{"compound": "Pt4SrP6", "space_group": "C2/c", "method": "r2SCAN meta-GGA", "average volume per atom [Å3/atom]": 17.4}
{"compound": "MoGe", "space_group": "P2_13", "method": "r2SCAN meta-GGA", "average volume per atom [Å3/atom]": 15.4}
{"compound": "ZnBi2O4", "space_group": "P4/ncc", "method": "r2SCAN meta-GGA", "average volume per atom [Å3/atom]": 15.6}
{"compound": "Y4ScIn3As8O32", "space_group": "I-42m", "method": "B3LYP", "average volume per atom [Å3/atom]": 12.9}